We ran r2SCAN-D4//ωB97X-D3(BJ) on the gas-phase dissociative ionization e⁻ + SiHBr → SiBr + H⁺ + 2 e⁻ (remark: not checked against measurements) and found that its thermochemical reaction threshold ΔE(0 K) is 16.54 eV.